Simulation summary

r2SCAN+rVV10 gives the band of the Hf-O stretch of OH bonded to Hf (one mode per cell) at the reacting site before the step Hf-O-H* + SiH3(NiPr2) → Hf-O-SiH3* + HNiPr2 (earlier: HfCl4 binds at O-H and loses Cl as HCl, then H2O replaces the grafted group's Cl with OH, releasing HCl (three times)) on hydroxylated α-cristobalite SiO2(101) (single silanols, 4.9 OH/nm²) (supercell cross-section 1.6 nm²) (remark: such values missed their lab check in r2SCAN+rVV10; less sure, as it couples to atoms that were held) a harmonic frequency of 702 cm-1 and a harmonic frequency ω of the deuterated analog (D for H) of 678 cm-1. r2SCAN+rVV10 predicts that the band of the antisymmetric stretch of H bonded to two Si (one mode per cell) at the reacting site after the step Si2H6(g) → Si2H5* + H* (at the two atoms of one dimer (bare Si and bare Si)) on clean Si(001)-2×1 (2.4 nm² cell) (remark: the product may have lower forms) has a harmonic frequency of 1786 cm-1 and a harmonic frequency ω of the deuterated analog (D for H) of 1278 cm-1.